First-principles data

r2SCAN+rVV10 run on α-In2Se3-type monolayer of GaInSe2Te with Se-Ga-Te-In-Se stacking from the bottom, the polar form is the one with its fourfold metal below, uniform polarization reversal at fixed lattice, starting with the fourfold metal below and sixfold above, s is the path length over all atoms (remark: not checked against measurements; rough, as the gap is nearly or fully closed) finished: out-of-plane offset of the central anion from the metals' mean height, positive upward, at s = 4.59 Å = -0.49 Å